Simulation summary

At the LDA (VWN) level, Ga2AsBi [P-4m2] (at 1.5 GPa) shows a DOS within ~0.2 eV of EF of 0.417 states/eV per atom and a mean carrier speed at the Fermi energy of 9.753 10⁵ m/s.